DFT results

* LaTiPt2Zn (I-4m2), (100) surface, 8.1 Å film: DFT-PBEsol γ_surf 1.49 J m-2
* Rh2CoAl (P3m1), (11-20) surface, 8.0 Å film: MACE-MPA-0 (machine-learned potential) γ_surf 1.81 J m-2
* Cs2CeI6 (Fm-3m), (111) surface, 6.8 Å film: DFT-PBEsol γ_surf 0.05 J m-2
* YZrAs (P4/nmm), (100) surface, 4.1 Å film: PET-OMAD-S (machine-learned potential) γ_surf 1.29 J m-2
* Co4 Ge4 Sc1 Sn2(100) surface (I-42m), slab thickness = 9.7 Å: r²SCAN+rVV10 γ_surf 1.74 J m-2
* Te3 Y2(001) surface (Fddd), slab thickness = 12.9 Å: DFT-PBEsol γ_surf 0.42 J m-2
* Au1 Ru4 Sc5(101) surface (P4/mmm), slab thickness = 9.4 Å: WC (remark: doubtful: it includes the strain energy of another functional's geometry) γ_surf 2.28 J m-2
* RbCrF6 (R-3), (11-20) surface, 11.3 Å film: MACE-MPA-0+D3(BJ) (machine-learned potential) (remark: doubtful) γ_surf 0.16 J m-2
* Au1 Bi1 Sn2(11-20) surface (R3m), slab thickness = 8.5 Å: DFT-PBEsol γ_surf 0.47 J m-2
* ordered Cs0.5Rb0.5CdP(11-20) surface (P-3m1), slab thickness = 6.6 Å: DFT-PBEsol γ_surf 0.47 J m-2
* Cu1 Hf1 Zn1(11-20) surface (P-6m2), slab thickness = 8.6 Å: DFT-PBEsol γ_surf 1.97 J m-2
* Ni2 Ti3 Zr2(110) surface (C2/m), slab thickness = 14.3 Å: PET-OMat-S (machine-learned potential) γ_surf 1.98 J m-2
* H3 Tm1(10-11) surface (P6_3/mmc), slab thickness = 8.3 Å: DFT-PBEsol (remark: doubtful: the cells may differ in a second way, such as a distortion that only some of them made, so their differences needn't come from the stated change) γ_surf 0.82 J m-2
* Ca3Sn (P63/mmc), (0001) surface, 11.1 Å film: r²SCAN+D3(BJ) γ_surf 0.85 J m-2
* Cd1 K1 Sn1 Te4 Tl1(010) surface (I222), slab thickness = 16.8 Å: r²SCAN+SOC γ_surf 0.17 J m-2
* Ba1 P2 Zr1(11-20) surface (R-3m), slab thickness = 7.8 Å: DFT-PBEsol γ_surf 0.89 J m-2